First-principles data

1. hydroxylated α-Al2O3(0001), with 15.3 bridging OH per nm², F atom (bonded to P) of intact adsorbed PF5, coverage 0.73 per nm²: HSE06 ΔSCF on r2SCAN+rVV10 geometries (remark: its lab check passed, but had no case like this; at best metastable, as a reacted form is lower; a bond of the surface opens) F 1s binding energy (referenced to the vacuum level of the adsorbate-free surface, calibrated to one measured line) 690.82 eV
2. hydroxylated m-HfO<sub>2</sub>(-111) with terminal and bridging OH coverages of 2.3 and 2.3 nm⁻², F atom (bonded to 3 Hf of the surface) of reacted NF3 (split into FN (on O) and 2 × F (on Hf)), 0.76 nm⁻² coverage: r2SCAN ΔSCF on r2SCAN+rVV10 geometries (remark: its lab check passed, but had no case like this; other products may be lower) F 1s binding energy (referenced to the vacuum level of the adsorbate-free surface, calibrated to one measured line) 690.66 eV